Simulation summary

With HSE06 hybrid DFT, we obtain for a complex of a copper interstitial and an yttrium atom occupying a hafnium lattice site in monoclinic hafnium dioxide a complex binding energy (Fermi energy at mid-gap, > 0 is attractive) of 0.34 eV, a complex binding energy (Fermi energy at the conduction band edge, > 0 is attractive) of 0.00 eV and a complex binding energy (neutral defects, > 0 is attractive) of 4.87 eV.